First-principles data

Q: What does HSE06 give for MgCu2SnSe4 (I-4) (remark: doubtful)?
A: The theoretical largest spacing between adjacent energy levels near the Fermi level is 1.096 eV.

Task: estimate the EAM (force field) result for intermetallic Ag3Cu4(100) (I4/mmm) (4.2 Å thick film).
Answer: γ_surf 1.2 J/m2

Q: What does HSE06 give for Hf4TiC2N3 (Immm)?
A: The DOS within ~0.4 eV of E_F is 0.254 states/eV per atom.

Q: What does HSEsol give for intermetallic Sc4AgZn(110) (P4/mmm) (4.6 Å thick film) (remark: doubtful: it includes the strain energy of another functional's geometry)?
A: The γ_surf is 1.2 J/m2.